First-principles data

According to vdW-DF-cx, the (001) surface of Au3In (space group Pmmn) (20.5 Å film) (remark: doubtful: it includes the strain energy of another functional's geometry) has a specific surface energy of 0.93 J m-2.
At the HSE06 level, the (001) surface plane of Au-Cu-Al compound AuCu₃Al₂ (space group I4₁/amd) (5.7 Å film) (remark: doubtful: it includes the strain energy of another functional's geometry) shows a specific surface energy of 1.58 J m-2.
According to r²SCAN, the (101̄0) surface plane of Ta-Ir-Co compound TaIrCo (space group P6₃/mmc) (3.7 Å film) has a specific surface energy of 2.63 J m-2.
According to r2SCAN+SOC, the (010) surface plane of Sr₂GaSbP (space group P2₁/m) (6.6 Å film) (remark: doubtful: it includes the strain energy of another functional's geometry) has a specific surface energy of 0.60 J m-2.
According to HSE06, the (100) surface plane of Rh-Ni compound RhNi (space group I4₁/amd) (9.0 Å film) (remark: doubtful: it includes the strain energy of another functional's geometry) has a specific surface energy of 2.53 J m-2.
At the LDA level, the (001) surface plane of PtBiS (platinum bismuth sulfide) (space group P2₁3) (12.6 Å film) (remark: doubtful: it includes the strain energy of another functional's geometry) shows a specific surface energy of 0.74 J m-2.
According to LDA, the (100) surface plane of Mo-Cr compound MoCr₄ (space group I4/m) (9.7 Å film) has a specific surface energy of 3.69 J m-2.
According to r2SCAN+D3(BJ), the (112̄0) surface plane of Mg₂Pd₃Sb (magnesium palladium antimonide) (space group P3̄m1) (4.5 Å film) has a specific surface energy of 1.22 J m-2.